Computed values

When CdAlAsSe (R3m) is calculated with PBEsol, the formation energy is -0.50 eV/atom.